crystal	system	method	remark	harmonic free energy of adsorption at 10 Pa (200 °C) [eV]	harmonic free energy of adsorption at 10 Pa (300 °C) [eV]	harmonic free energy of adsorption at 10 Pa (400 °C) [eV]
atomic F adsorbed on N-terminated ε-TaN(10-11)	-	optB88-vdW//rev-vdW-DF2	the same calculation in rev-vdW-DF2 missed its lab check on binding energies	-5.27	-5.06	-4.86
CH3CH(CH3)NC(CH3)NC(CH3)CH3 on Cu(111)	-	r²SCAN+rVV10//rev-vdW-DF2	the same calculation in rev-vdW-DF2 missed its lab check on binding energies	0.01	0.33	0.64
C6H6 adsorbed on Rh(111)	-	rev-vdW-DF2	this method missed its lab check on binding energies; some starts fell apart, so it may be short-lived	-1.11	-0.84	-0.57
cyclo[CH2CH2CH2CHCH] adsorbed on Si-terminated C49-TiSi2(021) (axes a < c < b)	-	rev-vdW-DF2	this method missed its lab check on binding energies	0.11	0.39	0.67
SiH2Cl2* on Si/Ti-terminated Ti5Si3(0001)	-	optB88-vdW//rev-vdW-DF2	the same calculation in rev-vdW-DF2 missed its lab check on binding energies; the program warned about an electronic state; some starts fell apart, so it may be short-lived	-1.30	-1.03	-0.77
SiH3N(C(CH3)(NCH3))(CH3) adsorbed on Co/Si-terminated CoSi(100)	-	RPBE//rev-vdW-DF2	the same calculation in rev-vdW-DF2 missed its lab check on binding energies; some starts fell apart, so it may be short-lived	0.59	0.92	1.25
cyclo[CH(SiH3)CHCHCHCH] adsorbed on Si-terminated TiSi(210) (axes b < c < a)	-	rev-vdW-DF2	this method missed its lab check on binding energies	-0.30	-0.01	0.29
SiH3F adsorbed at the (011) face of IrSi with Si termination (axis convention b < a < c)	-	optB88-vdW//rev-vdW-DF2	the same calculation in rev-vdW-DF2 missed its lab check on binding energies; some starts fell apart, so it may be short-lived	0.75	0.96	1.17
SiH3I adsorbed on Ni/Si-terminated NiSi(010) (axes b < a < c)	-	r²SCAN+rVV10//rev-vdW-DF2	the same calculation in rev-vdW-DF2 missed its lab check on binding energies; some starts fell apart, so it may be short-lived	-0.12	0.14	0.39
MoI3 on Si-terminated hexagonal MoSi2(10-11)	-	r²SCAN+rVV10//rev-vdW-DF2	the same calculation in rev-vdW-DF2 missed its lab check on binding energies; the surface itself rearranges; some starts fell apart, so it may be short-lived	-2.88	-2.58	-2.28
F adsorbed on the Al-terminated γ-TiAl(110) surface	-	RPBE//rev-vdW-DF2	the same calculation in rev-vdW-DF2 missed its lab check on binding energies	-3.85	-3.64	-3.43
CH3NCH2 on Ni(111)	-	r²SCAN+rVV10//rev-vdW-DF2	the same calculation in rev-vdW-DF2 missed its lab check on binding energies	-0.19	0.08	0.35
IrH(PF3)4 on Ir(111)	-	r²SCAN+rVV10//rev-vdW-DF2	the same calculation in rev-vdW-DF2 missed its lab check on binding energies; some starts fell apart, so it may be short-lived	0.43	0.71	0.98
Al(CH2CHCH2)Cl2 adsorbed on Al/Rh-terminated RhAl(110)	-	optB88-vdW//rev-vdW-DF2	the same calculation in rev-vdW-DF2 missed its lab check on binding energies	-0.99	-0.69	-0.39
C2H6 adsorbed on W(110)	-	r²SCAN+rVV10//rev-vdW-DF2	the same calculation in rev-vdW-DF2 missed its lab check on binding energies	0.64	0.84	1.03
adsorbed HF on the Ni-terminated (100) surface of δ-Ni2Si (axis convention b < a < c)	-	optB88-vdW//rev-vdW-DF2	the same calculation in rev-vdW-DF2 missed its lab check on binding energies	0.67	0.87	1.06
BH3 on Mo(110)	-	optB88-vdW//rev-vdW-DF2	the same calculation in rev-vdW-DF2 missed its lab check on binding energies	-1.61	-1.35	-1.11
Al(CH3)Cl2* on Al/Co-terminated CoAl(110)	-	r²SCAN+rVV10//rev-vdW-DF2	the same calculation in rev-vdW-DF2 missed its lab check on binding energies; some starts fell apart, so it may be short-lived; the slab's lower magnetic state isn't used	-0.60	-0.35	-0.09
AlH2(Me-amd) adsorbed on Al/Sc-terminated Al3Sc(111)	Me-amd: N,N'-dimethylacetamidinate	optB88-vdW//rev-vdW-DF2	the same calculation in rev-vdW-DF2 missed its lab check on binding energies; some starts fell apart, so it may be short-lived	0.13	0.48	0.82
CH2NCCH adsorbed on Ru(10-11)	-	RPBE//rev-vdW-DF2	the same calculation in rev-vdW-DF2 missed its lab check on binding energies	-1.76	-1.46	-1.15
AlBrI2 adsorbed on the Al-terminated Al3Ta(110) surface	-	RPBE//rev-vdW-DF2	the same calculation in rev-vdW-DF2 missed its lab check on binding energies	-0.18	0.10	0.37
adsorbed RuH2(PF3)4 on the Ru/Si-terminated (110) surface of CsCl-type RuSi	-	rev-vdW-DF2	this method missed its lab check on binding energies	0.63	0.93	1.24
NH3 adsorbed on Si-terminated NbSi2(10-12)	-	r²SCAN+rVV10//rev-vdW-DF2	the same calculation in rev-vdW-DF2 missed its lab check on binding energies	0.21	0.43	0.66
WO2 adsorbed on Si-terminated t-WSi2(112)	-	r²SCAN+rVV10//rev-vdW-DF2	the same calculation in rev-vdW-DF2 missed its lab check on binding energies; the surface itself rearranges	-5.04	-4.76	-4.48
N2O on Pt(111)	-	rev-vdW-DF2	this method missed its lab check on binding energies	0.85	1.06	1.26
MoO2Cl2 adsorbed on the Si-terminated Mo3Si(110) surface	-	r²SCAN+rVV10//rev-vdW-DF2	the same calculation in rev-vdW-DF2 missed its lab check on binding energies	-1.73	-1.44	-1.15
CH3C(CH3)O adsorbed on the Al-terminated Al3Ti(110) surface	-	optB88-vdW//rev-vdW-DF2	the same calculation in rev-vdW-DF2 missed its lab check on binding energies	0.08	0.37	0.66
CoO adsorbed on Co(0001)	-	r²SCAN+rVV10//rev-vdW-DF2	the same calculation in rev-vdW-DF2 missed its lab check on binding energies	-3.69	-3.43	-3.17
CH3NC(CH3)NCH2 on the Al-terminated (001) surface of θ-phase CuAl2	-	RPBE//rev-vdW-DF2	the same calculation in rev-vdW-DF2 missed its lab check on binding energies	-0.79	-0.48	-0.18
SiCl3N(CH3)2 adsorbate on a Sc/Si-terminated ScSi(010) slab (bulk axes c < a < b)	-	rev-vdW-DF2	this method missed its lab check on binding energies; some starts fell apart, so it may be short-lived	0.31	0.57	0.83
NO adsorbed on the Si-terminated Mo5Si3(110) surface	-	rev-vdW-DF2	this method missed its lab check on binding energies	-1.55	-1.29	-1.03
CH3 adsorbed on the Si-terminated NiSi2(111) surface	-	rev-vdW-DF2	this method missed its lab check on binding energies	-1.45	-1.21	-0.98